First-principles data

InRuLaH2 (space group P63/mmc), (10-13) surface by r²SCAN → surface energy per unit area 0.96 J/m^2
ZnCaBa4Se2O12 (space group R-3m), (0001) surface by r²SCAN (remark: may be polar) → surface energy per unit area 1.38 J/m^2
Ba3Ca4H12BrCl (space group P-6), (10-11) surface by r²SCAN → surface energy per unit area 0.47 J/m^2
Sc2WRe3 (space group P63/mmc), (0001) surface by r²SCAN → vacuum work function 2.80 eV
GeS (space group Cmcm) by r2SCAN+rVV10 → E_form -0.27 eV atom⁻¹; vs measured: GeS (Pnma): formation enthalpy = -69 kJ/mol, or -0.358 eV/atom (298 K)
AcSr4AsSe4 (space group P21/m), neutral selenium vacancy (V_{Se}) by r2SCAN+rVV10 → total magnetic moment difference (cell with one vacancy minus perfect cell) 0.00 μB
AuNb3 (space group P4/mmm) by r²SCAN → E_form -0.09 eV atom⁻¹
RuScLiTe (space group F-43m) by r²SCAN → E_form -0.61 eV atom⁻¹